{"formula": "MoO2Cl2 + HBr → MoO(OH)BrCl2 (addition, gas phase)", "xc": "ωB97X-D3(BJ)", "Mo Hirshfeld charge (product) [e]": 0.85}
{"formula": "the gas-phase addition MoO2Cl2 + GeH4 → Mo(GeH3O)(OH)Cl2", "xc": "ωB97X-D3(BJ)", "Mo Hirshfeld charge (product) [e]": 0.75, "Ge Hirshfeld charge (product) [e]": 0.39}
{"formula": "formation of MoHBr4I from MoBr4 and HI by gas-phase oxidative addition", "xc": "ωB97X-D3(BJ)", "remark": "a species has a lower, rearranged form", "Mo Hirshfeld charge (product) [e]": 0.48}